Computed values

Compound & Symmetry & Case & Functional & Result \\
\hline
FeSi (iron monosilicide) & P6/mmm & - & DFT-PBEsol & density of states N(E) averaged over approximately E_F ± 0.2 eV 0.719 states/eV per atom; degree of spin polarisation around E_F -61.42 %; max. atomic spin moment m_s 1.160 Bohr magnetons \\
Sr3Ca3Au2Hg2 & Amm2 & +1% biaxial strain in the (001) plane & PET-OMAD-S (machine-learned potential) & volume per atom 30.6 Å^3/atom \\
Pb2SSe & R-3m & +1% biaxial strain in the (0001) plane & DFT-PBE & total energy per atom referenced to zero strain 1.349 meV per atom; mean in-plane stress σ_∥ (positive = tensile) 0.759 GPa \\
Al1 C5 Ta3 Zr1 & R3m & -2.25% uniaxial strain along [0001] & DFT (LDA) & mean ε_trans 0.519 % \\
Ge3 K1 P3 & Pmc2₁ & - & DFT (LDA) & volume per atom 23.9 Å^3/atom \\
SrCeO₃ (strontium cerate) & P3m1 & -3% biaxial strain in the (0001) plane & DFT-r2SCAN & total energy per atom referenced to zero strain 22.70 meV per atom; mean in-plane stress σ_∥ (positive = tensile) -8.237 GPa \\
Br1 Cl2 Cs3 & Immm & - & vdW-DF-cx & theoretical min. direct gap 4.734 eV \\
C1 Hf5 N4 & R3̄m & - & DFT (LDA) & volume per atom 11.3 Å^3/atom \\